Computed values

Compound & Space group & Functional & Result \\
\hline
ordered BaZn₃Ga₀.₅Al₀.₅ & C2/m & r2SCAN & absorption of a small sphere in water (400 to 700 nm) 17 μm²/μm³; absorption of a small sphere in water (700 to 1350 nm) 4.9 μm²/μm³ \\
InMnYS₃ & Pnma & r2SCAN & hole mass (along c) 2.0 m_e; hole mass (along b) 2.1 m_e; hole mass (along a) 3.9 m_e \\
Al₇Fe₂MgLa & Pbam & r2SCAN & elastic constant (C44) 85.1 GPa; elastic constant (C55) 80.4 GPa; elastic constant (C66) 56.1 GPa \\
Al₅Ni₂Zr & I4/mmm & r2SCAN & field gradient Vzz (Zr) -1.55 ×10²¹ V/m²; field gradient's asymmetry (Zr) 0.00; quadrupole coupling size (Zr) 6.60 MHz; highest NQR line (Zr) 1.98 MHz; field gradient Vzz (Ni) -1.36 ×10²¹ V/m²; field gradient's asymmetry (Ni) 0.00 \\
Ga₂Cu₃Ca₂ & C2/m & r2SCAN & electrons per atom (filled shells, Cu 3d) 9.8; band centre from the Fermi level (filled shells, Cu 3d) -3.19 eV; electrons per atom (filled shells, Ga 4s) 1.5; band centre from the Fermi level (filled shells, Ga 4s) -6.48 eV; electrons per atom (filled shells, Ga 4p) 3.1; band centre from the Fermi level (filled shells, Ga 4p) -2.48 eV \\
Ba₂Sb₃ & Immm & r2SCAN+rVV10 & nearest neighbours (Sb–Sb) 3.10 Å; nearest neighbours (Ba–Sb) 3.58 Å \\
Rb2LiInH6 & Fm-3m & r2SCAN shifted to the HSE06 gap & refractive index at long wavelengths 1.90; electronic permittivity 3.60; refractive index at 589 nm 1.96; onset of direct absorption at 1 per μm 4.42 eV; calculated onset above band gap 2.38 eV; onset of direct absorption at 10 per μm 5.18 eV \\
USr₃N₄ & P2/c & r2SCAN & energy above hull 0.0 meV/atom; cohesive energy 5.04 eV/atom; density 6.71 g/cm³; formation energy with spin-orbit coupling -1.314 eV/atom \\